substitutional Mg_Hf in the TiN(001)-electrode/a-HfO2/TiN(001)-electrode stack, distance to the outermost electrode plane 2.4 Å, interface 1, neighbours: 1 N, 5 O, sheet density 8.6×10¹³ cm⁻² by LAK (remark: one site in one model; not checked against measurements) -> formation energy at the electrode's Fermi level against hcp Mg and hcp Hf 0.30 eV